Calculated properties

Experimentally, bulk CuInS2 (chalcopyrite, I-42d) has a band gap of 1.55 eV (direct). chalcopyrite copper indium sulfide(110) (7.8 Å film) was studied in PBEsol, where its calculated band gap equals 0.7 eV. Heusler TiCo₂Mn(110) (8.3 Å film) was studied in PW91 (remark: doubtful), where its calculated band gap equals 0.0 eV. Within PBE, strontium magnesium fluoride(010) (space group Cmc2₁) (14.7 Å film) is found to have a calculated band gap of 6.3 eV. When bulk In2Ge2O7 (C2/m) is measured, the band gap is 4.43 eV. thortveitite-type indium germanate(110) (5.3 Å film) was studied in HSE06@PBE (remark: doubtful: the step to a band edge, which was taken from another method's bands, may not hold here), where its calculated band gap equals 3.2 eV.